rhombohedral Mo$_2$Ba$_3$O$_9$ (space group R-3c, no. 167) / r2SCAN / r2SCAN high-frequency relative permittivity: 4.05
monoclinic BiSb$_3$Se$_6$ (space group P2$_1$/m, no. 11) / r2SCAN / r2SCAN high-frequency relative permittivity: 15.67
orthorhombic GeSi$_2$Se$_6$ (space group Ibam, no. 72) / r2SCAN / r2SCAN high-frequency relative permittivity: 5.13
monoclinic HgCu$_2$SiSeS$_3$ (space group Cm, no. 8) / r2SCAN / r2SCAN high-frequency relative permittivity: 8.92
ordered inverse spinel TiZn$_2$O$_4$ / r2SCAN / r2SCAN high-frequency relative permittivity: 4.85
triclinic Zn$_3$HgMg$_8$Te$_{12}$ (space group P1, no. 1) / r2SCAN / r2SCAN high-frequency relative permittivity: 5.97
tetragonal NaI$_3$O$_8$ (space group P-4, no. 81) / r2SCAN / r2SCAN high-frequency relative permittivity: 3.75
monoclinic BaGeAs$_2$O$_8$ (space group C2/m, no. 12) / r2SCAN / r2SCAN high-frequency relative permittivity: 3.11